r²SCAN + transition-state theory with r²SCAN vibrations gives hexagonal Al$_{5}$W in P6$_{3}$22 (no deviation from stoichiometry) (remark: this method missed its lab check on diffusion in compounds; a lower path may exist) an activation energy for net-transport (non-tracer) diffusion of W along the c axis at 300 °C of 5.34 eV, a log10 D_W (cm²/s) at 100 °C, ∥ c, net transport, not tracer of -71.1, a log10 D_W (cm²/s) at 300 °C, ∥ c, net transport, not tracer of -46.0, a log10 D_W (cm²/s) at 400 °C, ∥ c, net transport, not tracer of -39.0, a pre-exponential factor of the net-transport (non-tracer) diffusion coefficient of W along the c axis of 10 cm²/s and an activation volume ΔV* of the net-transport diffusion coefficient of W along c (not the tracer coefficient) of 0.46 atomic volumes.